Calculated properties

InGaSe3 (Cc) by r2SCAN+rVV10 => volumetric mass density 5.23 g/cm³, energy relative to the most stable decomposition products 17 meV atom⁻¹, cohesive energy per atom 3.43 eV per atom